1. clean NiAl(110), surface Ni atom (bonded to H, 6 Al and 4 Ni, and to Si of the adsorbate; 0.1 Å above the adsorbate-free surface's top heavy atom; one of 2 alike) beside intact adsorbed SiH3Cl, coverage 1.08 per nm²: PBEsol ΔSCF on r2SCAN+rVV10 geometries (remark: its lab check passed, but had no case like this; partly dissociated, with a bond stretched by over 18%; at best metastable, as a reacted form is lower) core-level Ni 2p3/2 binding energy (from the Fermi level, calibrated to one measured line) 853.35 eV, core-level Ni 2p3/2 binding-energy shift (relative to the substrate's own line) 0.48 eV
2. pristine (010) facet of Pnma NiSi (smallest lattice constant b), surface Ni atom (bonded to 4 Si, and to C and Al of the adsorbate; 0.4 Å above the adsorbate-free surface's top heavy atom) beside intact adsorbed AlEt3, coverage 0.89 per nm²: RPBE ΔSCF on r2SCAN+rVV10 geometries (remark: its lab check passed, but had no case like this; the thin slab distorts; the surface is metastable, as it has a lower form; its calibration, in a metal, may not carry over; at best metastable, as a reacted form is lower) core-level Ni 2p3/2 binding energy (from the Fermi level, calibrated to one measured line) 853.17 eV